Calculated properties

Calculations on the reaction Rh(cod)(Cp)* → Rh(cyclo[CCHCHCHCH])(cod)* + H* on Rh(111) precovered with 3.8 NH per nm² (1.57 nm² cell, cod: 1,5-cyclooctadiene) with harmonic transition-state theory on RPBE//rev-vdW-DF2 (remark: any barrier to entering the layer is left out; may be too fast, as any rise to the separated fragments isn't counted) yield a log10(s_r) at 300 °C, with s_r the reactive sticking coefficient without blocking by the layer of -13.3.
With harmonic transition-state theory on RPBE//rev-vdW-DF2, we obtain for the reaction Ru(EtCp)2* → Ru(EtCp)* + (EtCp)* on Ru(0001) precovered with 5.0 H per nm² (periodic surface cell of 1.59 square nanometres) (remark: the search may have missed a lower arrangement of the layer; a lower path, on which other bonds change too, may exist; the path may rise further; only an estimate, as no saddle converged; may be too fast, as any rise to the separated fragments isn't counted) a log10(s_r) at 300 °C, with s_r the reactive sticking coefficient without blocking by the layer of -26.6.
Calculations on the reaction Mo(CH2CHCH2)Cp(CO)2* → MoCp(CO)2* + CH2CHCH2* on Mo(110) precovered with 1.1 (Cp) per nm² (periodic surface cell of 1.75 square nanometres) with harmonic transition-state theory on RPBE//rev-vdW-DF2 (remark: the saddle has no imaginary mode on a rigid slab; may be too fast, as any rise to the separated fragments isn't counted) yield a log10(s_r) at 300 °C, with s_r the reactive sticking coefficient without blocking by the layer of 0.0.